When the complex formed by Si substituting for Hf and Al substituting for Hf in ordered Hf0.5Zr0.5O2 (space group No. 7) (polar orthorhombic phase, Hf and Zr in alternate (001) planes, charge -1, C1 symmetry, local vibrational mode: the 2nd highest of 3, mainly a stretch of O-Si) is calculated with RPBE at r2SCAN's lattice (remark: its lab check passed, but had no case like this), the ω_harm is 865 1/cm.
When the band of the O-C stretch of CH2 bonded to C and O (mixed with the C-C stretch of CH3 bonded to C; the 3rd highest in wavenumber of 3 such; one mode per cell) at the reacting site after the step O-H* + Hf(OEt)4 → O-Hf(OEt)3* + EtOH on hydroxylated (101) face of α-cristobalite SiO2 with 4.9 OH nm⁻² present as single silanols (simulation cell of 1.6 nm²) is calculated with rev-vdW-DF2 (remark: such values missed their lab check in r2SCAN+rVV10; the product may have lower forms), the harmonic vibrational wavenumber ν̃ is 1048 1/cm.
When the band of the bend of OH bonded to In and Zr (the higher in wavenumber of 2 such; one mode per cell) at the reacting site before the step O-ZrCl3* + H2O → O-ZrCl2(OH)* + HCl (earlier: ZrCl4 binds at O-H and loses Cl as HCl) on amorphous InGaZnO4 with 6.9 OH per nm² (1.2 nm² cell) is calculated with r2SCAN+rVV10 (remark: such values missed their lab check in r2SCAN+rVV10; one small patch, and a learned potential made the glass; other bonds also changed, which the equation doesn't show), the harmonic vibrational wavenumber ν̃ is 1219 1/cm and the ν̃_harm with H replaced by ²H is 876 1/cm.
When the band of the umbrella of CH3 bonded to two Rh (mixed with the antisymmetric deformation of CH3 bonded to two Rh; one mode per cell) at the reacting site after the step AlMe3 → AlMe2* + Me* on pristine Rh(111) slab (simulation cell of 1.0 nm²) is calculated with PBEsol (remark: such values missed their lab check in r2SCAN+rVV10; the product may have lower forms), the harmonic vibrational wavenumber ν̃ is 1278 1/cm.
We ran rev-vdW-DF2 on the band of the antisymmetric Si-C stretch of CH3 bonded to Si (mixed with the rock of CH3 bonded to Si; 2 modes per cell) at the reacting site before the step Cl* + SiMe3* → SiMe3Cl (earlier: SiMe3Cl dissociates at its bond to Cl) on pristine Ir(111) slab (simulation cell of 1.0 nm²) (remark: such values missed their lab check in r2SCAN+rVV10) and found that its intensity-weighted average harmonic wavenumber is 655 1/cm.
When a gain peak (mostly the umbrella of CH3 bonded to Si) in the infrared difference spectrum (after less before, reacting groups only, field normal to the surface, 20 cm-1 line width) of the step SiH3CH3(g) → SiH2CH3* + H* (at the two atoms of one dimer (bare Si and bare Si)) on silicon (001) (clean, 2x1 reconstruction) (simulation cell of 2.4 nm²) is calculated with r2SCAN+rVV10 (remark: the product may have lower forms), the harmonic vibrational wavenumber ν̃ is 1265 1/cm.
We ran rev-vdW-DF2 on the band of the symmetric C-H stretch of CH3 bonded to Al (one mode per cell) at the reacting site after the step O-H* + AlMe3 → O-AlMe2* + CH4 on hydroxylated monoclinic HfO2(-111) with terminal and bridging OH densities of 2.3 and 2.3 nm⁻² respectively (simulation cell of 1.3 nm²) (remark: such values missed their lab check in r2SCAN+rVV10; the product may have lower forms) and found that its harmonic vibrational wavenumber ν̃ is 2916 1/cm.
When the band of the bend of OH bonded to Al and Hf (the higher in wavenumber of 2 such; one mode per cell) at the reacting site after the step O-H* + HfCl4 → O-HfCl3* + HCl on α-Al2O3(1-102) (hydroxylated, terminal OH: 4.1 nm⁻², bridging OH: 4.1 nm⁻²) (simulation cell of 1.2 nm²) is calculated with PBEsol (remark: such values missed their lab check in r2SCAN+rVV10; the product may have lower forms), the harmonic vibrational wavenumber ν̃ is 935 1/cm.
When the band of the torsion of OH bonded to Ga (mixed with the skeletal bend at Mo bonded to Cl and three O; the 3rd highest in wavenumber of 3 such; one mode per cell) at the reacting site after the step O-H* + MoO2Cl2 → O-MoO2Cl* + HCl on (110) surface of GaAs with one OH group bonded to each outermost gallium and one hydrogen atom to each outermost arsenic (simulation cell of 1.4 nm²) is calculated with r2SCAN+rVV10 (remark: the product may have lower forms; less sure, as it couples to atoms that were held), the harmonic vibrational wavenumber ν̃ is 323 1/cm and the ν̃_harm with H replaced by ²H is 243 1/cm.
When the band of the antisymmetric Mo-C stretch of C bonded to three Mo and O (mixed with the skeletal bend at C bonded to three Mo and O; one mode per cell) at the reacting site after the step CoCp(CO)2 → Co(C5H5)(CO)* + CO* on pristine Mo(110) slab (simulation cell of 1.1 nm²) is calculated with PBEsol (remark: such values missed their lab check in r2SCAN+rVV10; the product may have lower forms), the harmonic vibrational wavenumber ν̃ is 322 1/cm.
We ran RPBE at r2SCAN's lattice on a vacancy of In next to interstitial H in CuAu-I ordered InGaAs2 (space group P-4m2) (In and Ga in alternate (001) planes (the real alloy is mostly random), charge -1, Cs symmetry, local vibrational mode: the highest of 3, mainly a stretch of As-H) and found that its harmonic mode frequency ω (64-site supercell, Brillouin zone sampled at one point) is 2000 1/cm.
We ran rev-vdW-DF2 on the band of the scissor of NH2 bonded to Hf (one mode per cell) at the reacting site before the step N-Hf(NH2)(NEtMe)2* + NH3 → N-Hf(NH2)2(NEtMe)* + HNEtMe (earlier: Hf(NEtMe)4 binds at N-H and loses NEtMe as HNEtMe, then NH3 replaces the grafted group's NEtMe with NH2, releasing HNEtMe) on β-phase Si3N4 (0001) surface with areal densities of 6.0 NH2/nm² and 6.0 NH/nm² (simulation cell of 1.5 nm²) (remark: such values missed their lab check in r2SCAN+rVV10) and found that its harmonic vibrational wavenumber ν̃ is 1505 1/cm.
When the band of the Ti-O stretch of OH bonded to Ti (mixed with the bend of OH bonded to Ti; torsion of OH bonded to Ti; the higher in wavenumber of 2 such; 4 modes per cell) on hydroxylated anatase TiO2(001), with 4.7 terminal OH per nm² (1.3 nm² cell) is calculated with rev-vdW-DF2 (remark: such values missed their lab check in r2SCAN+rVV10; the real surface's full reconstruction is left out), the intensity-weighted average harmonic wavenumber is 808 1/cm.
We ran r2SCAN on the complex formed by Si substituting for In and N substituting for O in cubic indium sesquioxide (charge +4, C1 symmetry, local vibrational mode: the 6th highest of 6 found about its light atoms) (remark: its lab check passed, but had no case like this; the defect has a further local mode, which wasn't calculated; may lie within the host's longitudinal optical band) and found that its ω_harm is 665 1/cm, its harmonic frequency with the defect's ²⁸Si replaced by ³⁰Si is 661 1/cm, its harmonic vibrational frequency with the defect's ¹⁴N replaced by ¹⁵N is 659 1/cm and its harmonic vibrational frequency with ¹⁸O substituted for ¹⁶O at an O site 1.49 Å from the defect N atom is 658 1/cm.
We ran rev-vdW-DF2 on the band of the torsion of CH3 bonded to N (4 modes per cell) at the reacting site after the step Hf(NEtMe)4 → Hf(NEtMe)3* + NEtMe* on bare Ge(100), with buckled dimers (p(2×2)) (1.3 nm² cell) (remark: the product may have lower forms) and found that its intensity-weighted average harmonic wavenumber is 309 1/cm.
We ran r2SCAN+rVV10 on the band of the rock of CH2 bonded to C and Zn (one mode per cell) at the reacting site after the step ZnEt2 → ZnEt* + Et* on pristine Ru(0001) slab (simulation cell of 1.0 nm²) (remark: such values missed their lab check in r2SCAN+rVV10; the product may have lower forms) and found that its harmonic vibrational wavenumber ν̃ is 599 1/cm and its ν̃_harm with H replaced by ²H is 452 1/cm.